formula; system; functional; remark; energy change on moving the solute from a substitutional site in bulk Cu to the most stable segregation site [eV]
Ru-doped Σ9 (221)[1-10] symmetric tilt grain boundary of fcc Cu; 0.77 nm² per solute atom; r²SCAN; this method missed its lab check; 0.02